At the r2SCAN level, BAl6Sb3As4 (C2/m) (remark: without LO-TO splitting) shows a top zone-centre optical mode of 293 1/cm.
At the LDA level, WTi<sub>2</sub>C<sub>2</sub>Si (P6<sub>3</sub>/mmc, no. 194) shows a DOS within ~0.4 eV of E<sub>F</sub> of 0.482 states/eV per atom.
At the LDA level, Hf2Pd3Ag (P4mm) shows a volume of 16.4 A^3/atom.
According to CHGNet 0.3.0 (machine-learned potential), stannite Cu2MnSnSe4 (I-42m) (+1% biaxial strain in the (001) plane) has a volume of 24.3 A^3/atom.